Calculated properties

cubic ruthenium aluminide (space group No. 221), indium diffusing by the vacancy mechanism, replacing ruthenium, with a ruthenium-site vacancy as its partner
functional: r2SCAN
remark: not checked against measurements
E_b(solute–vacancy), with E_b > 0 for attraction: 0.24 eV

cubic ScAl (space group No. 221), sodium diffusing by the vacancy mechanism, replacing aluminum, with an aluminum-site vacancy as its partner
functional: r2SCAN
remark: not checked against measurements
E_b(solute–vacancy), with E_b > 0 for attraction: -0.04 eV